## CoIrO$_{6}$Pb [P312, no. 149], neutral oxygen vacancy, 27 atoms per supercell
r2SCAN+rVV10 results
density of states within about 0.4 eV of the Fermi level: 0.411 states/eV per atom
spin polarisation near the Fermi level: -8.06 %
largest spin moment on one atom: 0.792 μB